Calculated properties

ScK2O6Cl [Fm-3m, No. 225] was studied in MACE-MPA-0 (machine-learned potential) (remark: without LO-TO splitting), where its highest zone-center phonon frequency equals 555 cm-1. Within r²SCAN, Hg3SeTe2 [I-4m2, No. 119] (uniaxially strained by -2.25% along [100]) (remark: without LO-TO splitting) is found to have a highest zone-center phonon frequency of 150 cm-1. Within GGA-PBEsol, Zn2Si [Fm-3m, No. 225] ((001) plane strained biaxially by -1%) (remark: without LO-TO splitting) is found to have a highest zone-center phonon frequency of 261 cm-1. Within GGA-PBEsol, Rh2Sb [Fm-3m] (remark: without LO-TO splitting) is found to have a highest zone-center phonon frequency of 234 cm-1. Rh5Pb3 [Cmmm] was studied in PET-OMat-S (machine-learned potential) (remark: without LO-TO splitting), where its highest zone-center phonon frequency equals 187 cm-1. Within r²SCAN, SiN2 [Pa-3] (remark: without LO-TO splitting) is found to have a highest zone-center phonon frequency of 1021 cm-1. Pb2HgS3 [C2/m] was studied in GGA-PBEsol (remark: without LO-TO splitting), where its highest zone-center phonon frequency equals 279 cm-1. beta-beryllium monoxide was studied in GGA-PBEsol (remark: without LO-TO splitting), where its highest zone-center phonon frequency equals 968 cm-1. Experiment gives BeO (bromellite, P63mc) a highest zone-centre phonon of 1097 cm⁻¹ (Raman). diplatinum silicide [I4/mmm, No. 139] ((100) plane strained biaxially by +2.4%) was studied in PET-OMAD-S (machine-learned potential) (remark: without LO-TO splitting), where its highest zone-center phonon frequency equals 345 cm-1. Within EAM (force field), WCoCuAl [P4mm] (remark: doubtful: it relaxed to a cell whose proportions differ from the given one's by over 8%; without LO-TO splitting) is found to have a highest zone-center phonon frequency of 286 cm-1. Within GGA-PBEsol, SnCd3S4 [I-42m, No. 121] (at the lattice parameters of Cd3SnSe4) (remark: without LO-TO splitting) is found to have a highest zone-center phonon frequency of 229 cm-1. CrYF6 [Fm-3m, No. 225] was studied in r²SCAN (remark: without LO-TO splitting), where its highest zone-center phonon frequency equals 651 cm-1. Sn5SSe4 [I4/mmm, No. 139] was studied in r²SCAN (remark: without LO-TO splitting), where its highest zone-center phonon frequency equals 174 cm-1. Within GGA-PBEsol, Ba3P2O2Se6 [P-3m1, No. 164] (remark: without LO-TO splitting) is found to have a highest zone-center phonon frequency of 1051 cm-1. Within GGA-PBEsol, InBPSb [Pmm2, No. 25] (remark: without LO-TO splitting) is found to have a highest zone-center phonon frequency of 770 cm-1. K2HgF5 [P4/mmm] was studied in GGA-PBEsol (remark: without LO-TO splitting), where its highest zone-center phonon frequency equals 480 cm-1. NiAuPb2 [P-3m1] (-2.4% biaxial strain in the (10-10) plane) was studied in GGA-PBEsol (remark: without LO-TO splitting), where its highest zone-center phonon frequency equals 230 cm-1. SnGaAuS4 [I-4, No. 82] was studied in PET-OMAD-S (machine-learned potential) (remark: without LO-TO splitting), where its highest zone-center phonon frequency equals 343 cm-1. Within PET-MAD-S 1.6 (machine-learned potential), Zn4CdS4Se [R3m, No. 160] (remark: without LO-TO splitting) is found to have a highest zone-center phonon frequency of 337 cm-1. Within PET-OMat-S (machine-learned potential), Cr3N [P6322] (-4.5% biaxial strain in the (0001) plane, other dimensions held) (remark: without LO-TO splitting) is found to have a highest zone-center phonon frequency of 764 cm-1. Pt3Sc2Ca [P4/mmm, No. 123] was studied in PET-OMat-S (machine-learned potential) (remark: without LO-TO splitting), where its highest zone-center phonon frequency equals 255 cm-1. Within GGA-PBEsol, TiSiC2 [R3m] (remark: without LO-TO splitting) is found to have a highest zone-center phonon frequency of 753 cm-1. Lu2SiO5 [I41/amd] was studied in GGA-PBEsol (remark: without LO-TO splitting), where its highest zone-center phonon frequency equals 911 cm-1. Within GGA-PBEsol, Ce2O2S [P-3m1, No. 164] (at the lattice parameters of Sm2O2S) (remark: without LO-TO splitting) is found to have a highest zone-center phonon frequency of 375 cm-1. Within GGA-PBEsol, In2Ga5P7 [R3m] (remark: without LO-TO splitting) is found to have a highest zone-center phonon frequency of 381 cm-1. Within PET-OMat-S (machine-learned potential), Zn2Ta3Zr [Fmm2, No. 42] (remark: without LO-TO splitting) is found to have a highest zone-center phonon frequency of 274 cm-1. Sn2Co2Sr [I4/mmm, No. 139] was studied in r²SCAN (remark: without LO-TO splitting), where its highest zone-center phonon frequency equals 247 cm-1. Within GGA-PBEsol, Co4GeSi [P4/mmm] (remark: without LO-TO splitting) is found to have a highest zone-center phonon frequency of 430 cm-1. Within PET-OMat-S (machine-learned potential), ErLuV2O8 [I-4] (remark: without LO-TO splitting) is found to have a highest zone-center phonon frequency of 803 cm-1. Within r²SCAN, AgTlTe [Pnma] (+0.8% biaxial strain in the (001) plane) (remark: without LO-TO splitting) is found to have a highest zone-center phonon frequency of 127 cm-1. Within PET-MAD-S 1.6 (machine-learned potential), NbSi3CGe3 [Pmm2] (remark: without LO-TO splitting) is found to have a highest zone-center phonon frequency of 657 cm-1. Within r2SCAN+D3(BJ), GeInSbSe [P3m1, No. 156] (at the lattice parameters of GeGaSbSe) (remark: without LO-TO splitting) is found to have a highest zone-center phonon frequency of 276 cm-1.